Simulation summary

Formula	Space group	Functional	Calculated E_g [eV]
Ca2NCl	R-3m	HSE06@PBE	3.69
InGa2AlAs4	Cm	HSE06@PBE	1.16